First-principles data

1. lithium vanadium gallium oxide (LiV8GaO16) in P-1: r2SCAN maximum site-projected spin moment 1.800 Bohr magnetons
2. LuMnFe11 intermetallic in Imm2: PBE maximum site-projected spin moment 2.650 Bohr magnetons
3. lead iron tantalum oxide (Pb2FeTa6O18) in Cm: r2SCAN maximum site-projected spin moment 3.610 Bohr magnetons
4. ruthenium tungsten oxide (RuWO5) in I4mm: HSE06 maximum site-projected spin moment 1.006 Bohr magnetons